[MS-PBEl] Hf₂VTa₆C₆ (hafnium vanadium tantalum carbide) (space group Immm) (remark: doubtful: it includes the strain energy of another functional's geometry): enthalpy of formation = -0.59 eV/atom
[PBEsol] Hf2S2TeSe, sheet: enthalpy of formation = -1.32 eV/atom
[WC] Ru₃Rh₂CoAl₆ intermetallic (space group Immm) (remark: doubtful: it includes the strain energy of another functional's geometry): enthalpy of formation = -0.79 eV/atom
[PBEsol] chalcopyrite MgGeAs₂: enthalpy of formation = -0.23 eV/atom
[PET-OMat-S (machine-learned potential)] ZrTi₆Ge₄ (zirconium titanium germanide) (space group R-3m): enthalpy of formation = -0.63 eV/atom
[PET-OMat-S (machine-learned potential)] Zr₅Ti₄Ir₄ intermetallic (space group I4/m): enthalpy of formation = -0.65 eV/atom
[r2SCAN] Zr2WCr2Mo (space group C2/m): enthalpy of formation = 0.04 eV/atom
[HSE06] MAX-phase V₂GaC (remark: doubtful: it includes the strain energy of another functional's geometry): enthalpy of formation = -0.64 eV/atom
[PBEsol] Au₄Sn₃Sb (gold tin antimonide) (space group Pmm2): enthalpy of formation = -0.15 eV/atom
[rev-vdW-DF2] ordered SiSbTe₀.₅S₂.₅ (space group P1): enthalpy of formation = -0.43 eV/atom
[SevenNet-0 (machine-learned potential)] Nb4Pd5Pt (space group Amm2): enthalpy of formation = -0.32 eV/atom
[r2SCAN] HfPdAgAl intermetallic (space group F-43m): enthalpy of formation = -0.48 eV/atom
[PET-OMat-S (machine-learned potential)] LaRuGe (lanthanum ruthenium germanide) (space group P4/nmm): enthalpy of formation = -0.68 eV/atom
[PBEsol] FrKScAgCl₆ (space group F-43m): enthalpy of formation = -1.79 eV/atom
[LDA] ordered K₀.₅Na₀.₅CdSb (space group P-3m1) (remark: doubtful: it includes the strain energy of another functional's geometry): enthalpy of formation = -0.33 eV/atom
[r2SCAN] MnNi₂Zn intermetallic (space group I4/mmm) (remark: doubtful: it includes the strain energy of another functional's geometry): enthalpy of formation = -0.26 eV/atom
[MS1] ZrNbMn₄ intermetallic (space group P-3m1) (remark: doubtful: it includes the strain energy of another functional's geometry): enthalpy of formation = 0.02 eV/atom
[BEEF-vdW] corundum-type V₂O₃ (space group R-3c) (remark: doubtful: it includes the strain energy of another functional's geometry): enthalpy of formation = -2.29 eV/atom [experimental value: formation enthalpy -296 kcal/mol (298 K)]
[PBEsol] ZrCo₄Ge₆ (zirconium cobalt germanide) (space group I-42m): enthalpy of formation = -0.38 eV/atom
[rev-vdW-DF2] MoPt₂ intermetallic (space group Immm) (remark: doubtful: it includes the strain energy of another functional's geometry): enthalpy of formation = -0.38 eV/atom
[r2SCAN] Mg₄Au₃Bi intermetallic (space group R-3m): enthalpy of formation = -0.45 eV/atom
[PBEsol] Ag₃VTe₄ (silver vanadium telluride) (space group P-43m): enthalpy of formation = -0.10 eV/atom
[PET-OMat-S (machine-learned potential)] Ba₃Ga₂ intermetallic (space group C2/c): enthalpy of formation = -0.30 eV/atom
[OFR2] ZrTi₆Sn₂Si₂ (zirconium titanium tin silicide) (space group R3m): enthalpy of formation = -0.49 eV/atom
[LDA] CoAg₂Cu intermetallic (space group P3m1) (remark: doubtful: it includes the strain energy of another functional's geometry): enthalpy of formation = 0.24 eV/atom
[HSE06] CuNi₃O₄ (copper nickel oxide) (space group Fmmm): enthalpy of formation = -1.00 eV/atom
[LDA] CaRhSi (calcium rhodium silicide) (space group P4/nmm) (remark: doubtful: it includes the strain energy of another functional's geometry): enthalpy of formation = -0.89 eV/atom
[MS0] HgTl₂PbBr₄ (mercury thallium lead bromide) (space group C2/m): enthalpy of formation = -0.80 eV/atom
[MS1] BaSrSbI (space group R3m) (remark: doubtful: it includes the strain energy of another functional's geometry): enthalpy of formation = -1.50 eV/atom
[r2SCAN] BaSbAsO6 (space group P312): enthalpy of formation = -1.98 eV/atom
[rSCAN] ordered Ge₀.₃₇₅Si₀.₆₂₅ (space group I-42m) (remark: doubtful: it includes the strain energy of another functional's geometry): enthalpy of formation = 0.02 eV/atom
[HSE06] Ba₂Sr₂PBr₅ (space group Immm): enthalpy of formation = -2.17 eV/atom